| compound | case | functional | remark | result |
|---|---|---|---|---|
| Si | Hfᵢ migration, diamond-cubic, singly positive, unpaired electrons: 3 | RPA+ on HSE06's orbitals | If the spin changes on the way, to 1 unpaired electrons, the barrier in r2SCAN could be as low as 2.18 eV; If the spin changes on the way, to 1 unpaired electrons, the barrier in HSE06 could be as low as 2.21 eV; The program warned of gap_may_close | three-dimensional diffusion barrier 2.56 eV |
| In₂O₃ | V_In migration, bixbyite, triply negative | r2SCAN | not checked against measurements | hopping barrier ΔEm for the second-shortest site-to-site jump (3.37 Å) 2.11 eV |